Computed values

Task: estimate the PET-MAD-S 1.6 (machine-learned potential) result for tetragonal MgLaPdSi₂ in I4̄m2, no. 119.
Answer: single-crystal elastic constant C44 56.53 GPa, Poisson's ratio from the Hill-averaged bulk and shear moduli 0.260, longitudinal sound velocity v_l (polycrystalline) 5.103 km/s, v_t (polycrystal) 2.906 km/s and Debye temperature from elastic constants 357.6 K